Relaxed structures from a DFT study of HI adsorbed on Ru(0001) precovered with 2.0 CH2CHCHCH2 per nm²

They can include metastable forms and reference structures, such as a clean host or a free molecule. Learned potentials proposed many of the starting structures, and made any amorphous part.

A slab (C8H13IRu64), relaxed in rev-vdW-DF2 with the first 32 atoms held:
86
Lattice="10.8425 0 0 -5.4212 9.3898 0 0 0 22.5" pbc="T T F"
Ru 0 1.565 6
Ru 2.711 1.565 6
Ru 5.421 1.565 6
Ru 8.132 1.565 6
Ru -1.355 3.912 6
Ru 1.355 3.912 6
Ru 4.066 3.912 6
Ru 6.777 3.912 6
Ru -2.711 6.26 6
Ru 0 6.26 6
Ru 2.711 6.26 6
Ru 5.421 6.26 6
Ru -4.066 8.607 6
Ru -1.355 8.607 6
Ru 1.355 8.607 6
Ru 4.066 8.607 6
Ru 1.355 0.783 8.138
Ru 4.066 0.783 8.138
Ru 6.777 0.783 8.138
Ru 9.487 0.783 8.138
Ru 0 3.13 8.138
Ru 2.711 3.13 8.138
Ru 5.421 3.13 8.138
Ru 8.132 3.13 8.138
Ru -1.355 5.477 8.138
Ru 1.355 5.477 8.138
Ru 4.066 5.477 8.138
Ru 6.777 5.477 8.138
Ru -2.711 7.825 8.138
Ru 0 7.825 8.138
Ru 2.711 7.825 8.138
Ru 5.421 7.825 8.138
Ru 0.004 1.545 10.275
Ru 2.713 1.568 10.274
Ru 5.411 1.559 10.26
Ru 8.143 1.567 10.276
Ru -1.36 3.905 10.272
Ru 1.376 3.899 10.273
Ru 4.064 3.908 10.269
Ru 6.785 3.909 10.275
Ru -2.703 6.256 10.264
Ru 0.004 6.256 10.276
Ru 2.724 6.257 10.275
Ru 5.426 6.251 10.267
Ru -4.046 8.602 10.251
Ru -1.338 8.612 10.275
Ru 1.36 8.599 10.263
Ru 4.061 8.608 10.267
Ru 1.356 0.79 12.343
Ru 4.029 0.788 12.34
Ru 9.516 0.771 12.342
Ru 0.001 3.122 12.346
Ru 2.747 3.103 12.34
Ru 5.42 3.141 12.35
Ru 8.143 3.132 12.345
Ru -1.377 5.467 12.301
Ru 4.053 5.451 12.316
Ru -2.687 7.816 12.319
Ru 2.72 7.795 12.308
Ru 6.809 0.779 12.38
Ru 1.389 5.477 12.355
Ru 6.788 5.467 12.386
Ru 0.005 7.794 12.383
Ru 5.394 7.818 12.37
C 6.674 2.247 14.158
C -5.327 9.32 14.175
C 5.457 0.04 14.321
C -4.083 7.128 14.303
H -3.125 7.727 14.338
H 1.058 0.488 14.385
H 4.482 0.604 14.385
H 5.706 2.799 14.374
C 6.649 0.825 14.497
C 6.877 5.709 14.544
C 5.559 7.894 14.495
H 10.102 0.49 14.64
H 7.521 2.813 14.594
C -0.021 8.007 14.552
I 0.909 4.123 14.686
H -2.999 5.366 14.933
H 6.016 5.231 15.028
H 4.731 7.44 15.049
H -0.949 7.613 14.977
H 0.879 7.559 14.992
H 7.482 0.391 15.06
H -0.431 4.851 15.571

A slab (C8H13IRu64), relaxed in rev-vdW-DF2 with the first 32 atoms held:
86
Lattice="10.8425 0 0 -5.4212 9.3898 0 0 0 22.5" pbc="T T F"
Ru 0 1.565 6
Ru 2.711 1.565 6
Ru 5.421 1.565 6
Ru 8.132 1.565 6
Ru -1.355 3.912 6
Ru 1.355 3.912 6
Ru 4.066 3.912 6
Ru 6.777 3.912 6
Ru -2.711 6.26 6
Ru 0 6.26 6
Ru 2.711 6.26 6
Ru 5.421 6.26 6
Ru -4.066 8.607 6
Ru -1.355 8.607 6
Ru 1.355 8.607 6
Ru 4.066 8.607 6
Ru 1.355 0.783 8.138
Ru 4.066 0.783 8.138
Ru 6.777 0.783 8.138
Ru 9.487 0.783 8.138
Ru 0 3.13 8.138
Ru 2.711 3.13 8.138
Ru 5.421 3.13 8.138
Ru 8.132 3.13 8.138
Ru -1.355 5.477 8.138
Ru 1.355 5.477 8.138
Ru 4.066 5.477 8.138
Ru 6.777 5.477 8.138
Ru -2.711 7.825 8.138
Ru 0 7.825 8.138
Ru 2.711 7.825 8.138
Ru 5.421 7.825 8.138
Ru 5.415 6.269 10.231
Ru 0.012 1.551 10.261
Ru 2.712 1.563 10.261
Ru 5.429 1.565 10.27
Ru 8.152 1.563 10.271
Ru -1.349 3.911 10.268
Ru 1.362 3.906 10.276
Ru 4.07 3.907 10.272
Ru 6.789 3.903 10.28
Ru -2.698 6.245 10.252
Ru 0 6.256 10.263
Ru 2.729 6.253 10.281
Ru -4.054 8.588 10.294
Ru -1.35 8.599 10.272
Ru 1.365 8.599 10.261
Ru 4.075 8.614 10.289
Ru 1.372 0.759 12.319
Ru 4.116 0.782 12.31
Ru 6.75 0.79 12.315
Ru 5.446 3.09 12.315
Ru 8.119 3.09 12.345
Ru -1.338 5.507 12.324
Ru 1.376 5.498 12.338
Ru 4.099 5.458 12.324
Ru 2.722 7.833 12.346
Ru 5.426 7.822 12.335
Ru 0.018 7.856 12.31
Ru 9.474 0.79 12.352
Ru 2.743 3.119 12.39
Ru -0.016 3.152 12.379
Ru 6.78 5.469 12.379
Ru -2.657 7.844 12.438
C -1.189 2.3 14.181
C 5.706 6.298 14.173
H 1.281 1.182 14.333
C 1.332 2.309 14.299
H 9.648 1.185 14.388
H 5.548 7.406 14.354
C 0.068 2.975 14.495
C 7.03 5.784 14.477
C -2.636 6.65 14.453
H 8.752 2.747 14.641
C 2.626 2.889 14.558
H 4.856 5.74 14.611
C -2.663 8.074 14.606
H -1.683 6.137 14.674
I 1.68 6.907 14.689
H 3.404 2.204 14.909
H 7.114 4.837 15.018
H -3.581 8.523 14.996
H -1.746 8.555 14.959
H 0.051 3.912 15.06
H 2.641 3.86 15.066
H 2.912 6.089 15.719

A slab (C8H13IRu64), relaxed in rev-vdW-DF2 with the first 32 atoms held:
86
Lattice="10.8425 0 0 -5.4212 9.3898 0 0 0 22.5" pbc="T T F"
Ru 0 1.565 6
Ru 2.711 1.565 6
Ru 5.421 1.565 6
Ru 8.132 1.565 6
Ru -1.355 3.912 6
Ru 1.355 3.912 6
Ru 4.066 3.912 6
Ru 6.777 3.912 6
Ru -2.711 6.26 6
Ru 0 6.26 6
Ru 2.711 6.26 6
Ru 5.421 6.26 6
Ru -4.066 8.607 6
Ru -1.355 8.607 6
Ru 1.355 8.607 6
Ru 4.066 8.607 6
Ru 1.355 0.783 8.138
Ru 4.066 0.783 8.138
Ru 6.777 0.783 8.138
Ru 9.487 0.783 8.138
Ru 0 3.13 8.138
Ru 2.711 3.13 8.138
Ru 5.421 3.13 8.138
Ru 8.132 3.13 8.138
Ru -1.355 5.477 8.138
Ru 1.355 5.477 8.138
Ru 4.066 5.477 8.138
Ru 6.777 5.477 8.138
Ru -2.711 7.825 8.138
Ru 0 7.825 8.138
Ru 2.711 7.825 8.138
Ru 5.421 7.825 8.138
Ru -2.697 6.25 10.233
Ru 0.017 1.558 10.281
Ru 2.71 1.568 10.263
Ru 5.419 1.575 10.259
Ru 8.133 1.562 10.267
Ru -1.354 3.912 10.282
Ru 1.376 3.905 10.271
Ru 4.059 3.914 10.276
Ru 6.777 3.898 10.274
Ru -0.002 6.261 10.273
Ru 2.728 6.269 10.27
Ru 5.423 6.253 10.281
Ru -4.051 8.602 10.256
Ru -1.352 8.606 10.259
Ru 1.353 8.596 10.265
Ru 4.065 8.61 10.273
Ru 4.069 0.779 12.332
Ru 9.483 0.767 12.305
Ru 0.01 3.134 12.34
Ru 2.752 3.126 12.338
Ru 5.386 3.17 12.334
Ru -1.373 5.499 12.319
Ru 1.38 5.5 12.347
Ru 4.07 5.477 12.325
Ru 6.764 5.463 12.335
Ru 0.004 7.832 12.332
Ru 2.746 7.821 12.312
Ru 5.369 7.818 12.349
Ru 6.786 0.744 12.379
Ru 1.339 0.786 12.384
Ru 8.161 3.121 12.378
Ru -2.704 7.809 12.411
C -2.878 6.393 14.136
C 5.455 0.106 14.155
C 6.793 2.234 14.339
H 7.001 5.807 14.316
H 5.702 7.948 14.336
C -4.173 8.546 14.289
H 4.506 0.681 14.379
H 5.838 2.819 14.414
C 1.128 0.567 14.546
C 6.687 0.812 14.5
C 8.024 2.959 14.541
C -2.962 7.799 14.513
H -2.023 5.845 14.584
H -0.041 8.472 14.575
I 1 4.206 14.675
H 0.146 0.915 14.885
H 7.48 0.279 15.032
H 8.852 2.367 14.954
H 7.935 3.941 15.014
H 1.967 1.045 15.066
H -2.179 8.241 15.137
H -0.336 4.885 15.631

A slab (C8H13IRu64), relaxed in rev-vdW-DF2 with the first 32 atoms held:
86
Lattice="10.8425 0 0 -5.4212 9.3898 0 0 0 22.5" pbc="T T F"
Ru 0 1.565 6
Ru 2.711 1.565 6
Ru 5.421 1.565 6
Ru 8.132 1.565 6
Ru -1.355 3.912 6
Ru 1.355 3.912 6
Ru 4.066 3.912 6
Ru 6.777 3.912 6
Ru -2.711 6.26 6
Ru 0 6.26 6
Ru 2.711 6.26 6
Ru 5.421 6.26 6
Ru -4.066 8.607 6
Ru -1.355 8.607 6
Ru 1.355 8.607 6
Ru 4.066 8.607 6
Ru 1.355 0.783 8.138
Ru 4.066 0.783 8.138
Ru 6.777 0.783 8.138
Ru 9.487 0.783 8.138
Ru 0 3.13 8.138
Ru 2.711 3.13 8.138
Ru 5.421 3.13 8.138
Ru 8.132 3.13 8.138
Ru -1.355 5.477 8.138
Ru 1.355 5.477 8.138
Ru 4.066 5.477 8.138
Ru 6.777 5.477 8.138
Ru -2.711 7.825 8.138
Ru 0 7.825 8.138
Ru 2.711 7.825 8.138
Ru 5.421 7.825 8.138
Ru -1.34 3.915 10.23
Ru 0.012 1.574 10.274
Ru 2.722 1.553 10.268
Ru 5.419 1.567 10.271
Ru 8.139 1.57 10.263
Ru 1.355 3.911 10.293
Ru 4.081 3.916 10.28
Ru 6.779 3.898 10.255
Ru -2.708 6.253 10.264
Ru 0.019 6.266 10.259
Ru 2.712 6.254 10.262
Ru 5.428 6.257 10.268
Ru -4.059 8.604 10.273
Ru -1.349 8.6 10.279
Ru 1.353 8.607 10.27
Ru 4.075 8.61 10.267
Ru 1.359 0.756 12.32
Ru 4.053 0.78 12.316
Ru 6.785 0.813 12.329
Ru 9.52 0.784 12.328
Ru -0.016 3.114 12.323
Ru 5.419 3.122 12.326
Ru -1.346 5.469 12.313
Ru 1.368 5.481 12.321
Ru 4.051 5.5 12.309
Ru -2.725 7.848 12.313
Ru 5.43 7.833 12.31
Ru 2.712 3.126 12.365
Ru 8.139 3.145 12.407
Ru 6.731 5.506 12.441
Ru -0.028 7.816 12.425
Ru 2.714 7.848 12.391
C -1.627 4.028 14.165
C 2.529 9.249 14.156
H 7.077 0.575 14.307
H -1.453 5.146 14.297
C 7.88 3.572 14.499
C 6.738 4.484 14.498
C 0.899 7.34 14.519
C 2.255 7.868 14.506
H 8.863 0.308 14.593
H -0.784 3.479 14.62
C 6.811 5.909 14.592
C -0.302 8.11 14.578
H 5.781 4.012 14.763
H 0.826 6.278 14.793
H -3.094 6.373 14.912
H -0.249 9.167 14.859
I 2.689 3.692 15.003
H 5.922 6.433 14.954
H -1.194 7.609 14.965
H 7.772 2.65 15.08
H 3.015 7.3 15.051
H 2.614 2.314 16.008

A slab (C8H13IRu64), relaxed in rev-vdW-DF2 with the first 32 atoms held:
86
Lattice="10.8425 0 0 -5.4212 9.3898 0 0 0 22.5" pbc="T T F"
Ru 0 1.565 6
Ru 2.711 1.565 6
Ru 5.421 1.565 6
Ru 8.132 1.565 6
Ru -1.355 3.912 6
Ru 1.355 3.912 6
Ru 4.066 3.912 6
Ru 6.777 3.912 6
Ru -2.711 6.26 6
Ru 0 6.26 6
Ru 2.711 6.26 6
Ru 5.421 6.26 6
Ru -4.066 8.607 6
Ru -1.355 8.607 6
Ru 1.355 8.607 6
Ru 4.066 8.607 6
Ru 1.355 0.783 8.138
Ru 4.066 0.783 8.138
Ru 6.777 0.783 8.138
Ru 9.487 0.783 8.138
Ru 0 3.13 8.138
Ru 2.711 3.13 8.138
Ru 5.421 3.13 8.138
Ru 8.132 3.13 8.138
Ru -1.355 5.477 8.138
Ru 1.355 5.477 8.138
Ru 4.066 5.477 8.138
Ru 6.777 5.477 8.138
Ru -2.711 7.825 8.138
Ru 0 7.825 8.138
Ru 2.711 7.825 8.138
Ru 5.421 7.825 8.138
Ru 8.146 1.571 10.229
Ru -2.705 6.249 10.248
Ru 0.008 1.556 10.287
Ru 2.712 1.568 10.256
Ru 5.425 1.554 10.259
Ru -1.348 3.919 10.279
Ru 1.367 3.904 10.263
Ru 4.068 3.908 10.273
Ru 6.77 3.899 10.287
Ru -0.009 6.264 10.264
Ru 2.719 6.269 10.279
Ru 5.416 6.253 10.273
Ru -4.057 8.604 10.254
Ru -1.353 8.607 10.268
Ru 1.356 8.603 10.263
Ru 4.064 8.61 10.275
Ru 4.056 0.795 12.316
Ru 9.455 0.773 12.32
Ru 0.003 3.136 12.34
Ru 2.707 3.132 12.317
Ru 8.14 3.123 12.329
Ru -1.381 5.491 12.326
Ru 1.361 5.509 12.349
Ru 4.052 5.495 12.318
Ru 6.771 5.468 12.331
Ru 0.02 7.828 12.308
Ru 2.713 7.815 12.319
Ru 5.371 7.817 12.341
Ru 1.335 0.788 12.383
Ru 6.776 0.768 12.39
Ru 5.372 3.163 12.44
Ru -2.693 7.823 12.397
C 7.841 1.63 14.172
C -2.815 6.387 14.157
H 7.998 2.744 14.331
C -4.084 8.552 14.318
H 7.059 5.835 14.352
H 5.796 7.957 14.365
C 6.515 1.124 14.483
C 5.346 1.999 14.455
C -2.872 7.801 14.514
C 1.226 0.578 14.553
H 8.689 1.08 14.617
C 5.383 3.42 14.609
H -1.973 5.824 14.61
H 4.388 1.492 14.668
I 0.958 4.183 14.678
H 0.262 0.938 14.924
H 6.427 0.182 15.033
H 2.083 1.051 15.048
H 4.475 3.914 14.963
H 6.307 3.865 14.991
H -2.055 8.248 15.088
H -0.375 4.816 15.696
